First-principles data

According to PET-OMAD-S (machine-learned potential), InAlN2 (P-4m2, no. 115) has an enthalpy of mixing ΔH_mix from the F-43m end members AlN and InN of 45.28 meV per atom.